We ran DFT-PBEsol on ScGaN2 (P3m1) (remark: without LO-TO splitting) and found that its maximum zone-center phonon frequency (no LO-TO splitting) is 617 cm-1.
When Ba₄Se₃O (Pm3̄m, No. 221) is calculated with DFT-PBEsol, the calculated band gap E_g is 1.30 eV.
We ran DFT-PBEsol on CaZnC2O6 (R-3) and found that its harmonic mean of the directional hole effective masses is 2.180 mₑ, its polycrystalline shear modulus in the Voigt-Reuss-Hill approximation is 40.35 GPa, its Young's modulus (Voigt–Reuss–Hill average) is 107.0 GPa, its single-crystal elastic constant C11 is 198.3 GPa and its single-crystal elastic constant C12 is 90.54 GPa.
When VNb₂CN₂ (P6̄m2, No. 187) is calculated with DFT-PBE, the V/N is 10.4 A^3/atom.
We ran DFT-r2SCAN on HfTiC₂ (P4/nmm, No. 129) and found that its lowest optical-branch frequency at the BZ center (negative for an imaginary mode) is 127.5 cm-1.
We ran DFT-PBEsol on Sr3PbSe4 (Pm-3m) (remark: doubtful) and found that its ΔH_mix relative to SrSe (Fm3̄m) and PbSe (Fm3̄m) is 1.191 meV/atom.
We ran DFT-r2SCAN on VTaCP (P6̄m2, No. 187) and found that its density of electronic states g(E) within roughly 0.2 eV on either side of the Fermi level is 0.561 states/eV per atom and its ⟨v_F⟩ is 3.815 10⁵ m/s.
We ran PET-OMat-S (machine-learned potential) on Na₅LiS₃ (Imm2, No. 44) and found that its V/N is 22.4 A^3/atom.
We ran EAM (force field) on TaMo (P4/nmm, No. 129) (m/n superlattice, m = 2, n = 2) and found that its V/N is 16.7 A^3/atom.
We ran rSCAN on Sr₂TeO (P4/mmm, No. 123) (remark: doubtful: it includes the strain energy of another functional's geometry) and found that its ΔH_mix relative to SrO (Fm3̄m) and SrTe (Fm3̄m) is 635.1 meV/atom.
We ran SevenNet-l3i5 (machine-learned potential) on RhCuAl₄ (I422, No. 97) and found that its lowest optical-branch frequency at the BZ center (negative for an imaginary mode) is 115.7 cm-1.
We ran DFT-r2SCAN on ε-ZrH₂ (I4/mmm, No. 139) (under 16 GPa pressure) and found that its phonon-limited in-plane resistivity ρ_ab at 300 K is 9.839 μΩ·cm, its c-axis electron-phonon resistivity at 300 K is 9.670 μΩ·cm, its λ_ep is 0.178 and its electron mean free path at 300 K is 20.78 nm.